YFeO3(001) [Pnma] on a CeO2(110) [Fm-3m] substrate, fit 2 by r2SCAN+rVV10 -> separation work 1.70 J m⁻², shortest interatomic distance across the interface 2.32 Å, interface dipole potential step ΔV 1.55 eV